Crystal; Space group; System; Functional; Remark; Result
monoclinic ZrO2; P21/c, no. 14; niobium–lanthanum defect pair (Nb_Zr–La_Zr), charge +1, spin 1/2, about C1 symmetry, nucleus: Zr with 7 O at 2.01 to 2.50 Å, 2.21 Å from the atom with the most spin; HSE06; a lower, rearranged state exists; "quadrupolar coupling constant of ⁹¹Zr -54.6 MHz; electric field gradient asymmetry parameter 0.20; local spin population from Voronoi analysis -0.016 electrons; integrated s spin density inside the atomic PAW sphere -0.003 electrons; atomic d spin population ρ_d (PAW sphere) -0.012 electrons"
HfZrO4; Pc, no. 7; hydrogen–yttrium defect pair (H_i–Y_Zr), polar orthorhombic phase, Hf and Zr in alternate (001) planes, charge +1, spin 1/2, about C1 symmetry, nucleus: Zr with 7 O at 2.07 to 2.20 Å and 1 H at 2.43 Å, 3.2 Å from the atom with the most spin; r2SCAN on HSE06 geometries; a lower, rearranged state exists; "quadrupolar coupling constant of ⁹¹Zr 10.8 MHz; local spin population from Voronoi analysis -0.005 electrons"